{"compound": "ordered GaSe0.625S0.375", "space_group": "P3m1", "method": "rVV10", "calculated maximum gap around the Fermi energy [eV]": 0.491, "calculated E_LUMO − E_HOMO [eV]": 0.491}
{"compound": "YS2", "space_group": "P21/c", "method": "r²SCAN", "E_form [eV per atom]": -2.01}
{"compound": "Br2PtSe2", "space_group": "C2/m", "system": "2D slab, 1 layer thick", "method": "HSE06+D3", "calculated band gap [eV]": 1.29}
{"compound": "C3Nb2VW", "space_group": "R3m", "system": "(11-20) surface plane, 4.6 Å thick film", "method": "GGA-PBEsol", "calculated band gap [eV]": 0.00}
{"compound": "HfTi3Ga2", "space_group": "Pmc21", "system": "neutral Ti-on-Ga antisite (next to 1 Hf and 8 Ti), 24-atom cell, from the pure elements", "method": "PET-OMAD-S (machine-learned potential)", "formation enthalpy [eV]": 1.75}
{"compound": "ordered Cs0.5K0.5O", "space_group": "C2/c", "system": "neutral vacancy on the K sublattice (VK), 32-atom host supercell, chemical potentials taken from the elemental phases", "method": "SevenNet-0+D3(BJ) (machine-learned potential)", "remark": "doubtful: the cell's symmetry or starting geometry may have kept it from a lower structure", "formation enthalpy [eV]": 1.51}
{"compound": "Sr2SeBr2", "system": "sheet", "method": "r2SCAN+D3(BJ)", "CBM depth below vacuum [eV]": 3.07}
{"compound": "MgPb4Se5", "space_group": "C2/m", "system": "(100) surface, 6.1 Å film", "method": "vdW-DF-C09", "ionization potential (IP) [eV]": 4.60}